{"compound": "elementary step CF₃CHO* + * → CF₃CO* + H* on Rh(111)", "method": "harmonic transition-state theory on rev-vdW-DF2", "remark": "this method missed its lab check on barriers", "log10 of the forward rate constant in s⁻¹ (200 °C)": 11.2, "log10 of the forward rate constant in s⁻¹ (300 °C)": 11.5, "log10 of the forward rate constant in s⁻¹ (400 °C)": 11.7, "log10 of the backward rate constant in s⁻¹ (300 °C, per site at unit coverages)": 6.2, "log10 of the reaction probability per collision from the gas (300 °C)": 0.0}
{"compound": "amorphous In-Ga-Zn-O (In:Ga:Zn = 2:1:2)", "system": "O atom (neighbours Ga at 1.90 Å (which has 5 O), Ga at 1.92 Å (4 O), Zn at 2.11 Å (4 O), Zn at 2.22 Å (5 O); H at 2.15 Å; 2.15 Å from the defect) at interstitial H (charge 0; as H on metal; nearest metals Zn at 1.7 Å, Ga at 2.0 Å, In at 2.9 Å, In at 3.0 Å and Ga at 3.2 Å)", "method": "r2SCAN", "remark": "a learned potential made the glass; the structure isn't a minimum in HSE06; this form is never the stable one in HSE06", "isotropic ¹⁷O hyperfine coupling [MHz]": -33.1, "principal ¹⁷O hyperfine value (smallest in size) [MHz]": -9.4, "principal ¹⁷O hyperfine value (middle in size) [MHz]": -10.0, "principal ¹⁷O hyperfine value (largest in size) [MHz]": -79.8}
{"compound": "solid ZnF₂", "space_group": "P42/mnm", "system": "etch reaction ZnF2(s) + NH3(g) → ZnF2(NH3)(g)", "method": "rev-vdW-DF2//r²SCAN+rVV10", "remark": "only r2SCAN+rVV10 has a lab check's verdict", "overall reaction energy per atom removed [eV]": 1.33}
{"compound": "the gas-phase reaction Ru(C2H5)Cp(CO)2 + Si(NH2)4 → Ru(NHSi(NH2)3)Cp(CO)2 + C2H6", "system": "second reactant: a molecular model of an amino group; surface modeled: silicon nitride", "method": "r²SCAN-D4//ωB97X-D3(BJ)", "remark": "not checked against measurements", "reaction enthalpy at 298 K [kJ/mol]": 18.3}